When face-centered cubic barium is calculated with PBE, the K_0 is 8 GPa. In experiments on Ba (bcc, Im-3m), the bulk modulus is 10.3 GPa.
When InB3N4 [P-43m] is calculated with RPBE+D3, the K_0 is 262 GPa.
We ran SevenNet-l3i5+D3(BJ) (machine-learned potential) on ordered GeS1.5Se0.5 [P3m1] and found that its K_0 is 38 GPa.
We ran PET-OMat-S (machine-learned potential) on WMo6C7 [Cm] and found that its K_0 is 350 GPa.
We ran r2SCAN on HfZrS4 [I-4m2] and found that its K_0 is 59 GPa.
We ran SevenNet-0 (machine-learned potential) on NaCo5O3F5 [Cm] (remark: not the ground state) and found that its K_0 is 77 GPa.
When B1 aluminum antimonide is calculated with PET-MAD-S 1.6 (machine-learned potential), the K_0 is 57 GPa. Experimentally, AlSb (zincblende, F-43m) has a bulk modulus of 57 GPa (EDXD).
We ran SevenNet-l3i5 (machine-learned potential) on ZrHf3Si2Ge2 [Pm] and found that its K_0 is 123 GPa.
When ZrGe3O8 [Cmmm] is calculated with PBEsol, the K_0 is 219 GPa.
When niobium [Im-3m] is calculated with PBE, the K_0 is 176 GPa. Measurements on it find a bulk modulus of 170.2 GPa (300 K).
We ran GFN1-xTB (tight binding) on Ga6Al2P7As [P3m1] and found that its K_0 is 68 GPa.
When MoRh [P4/mmm] is calculated with MACE-MPA-0 (machine-learned potential), the K_0 is 290 GPa.
When PdNiAg2Sn4 [P-3m1] is calculated with SevenNet-l3i5 (machine-learned potential), the K_0 is 71 GPa.
When hexagonal close-packed zinc is calculated with PBEsol, the K_0 is 87 GPa. In the lab, it shows a bulk modulus of 59.8 GPa (hcp, isothermal).
We ran rigid-ion Morse (force field) on Ba2SrTi3O9 [Amm2] (remark: doubtful) and found that its K_0 is 164 GPa.
When ZrTa2Nb2N5 [R3m] is calculated with PET-OMat-S (machine-learned potential), the K_0 is 279 GPa.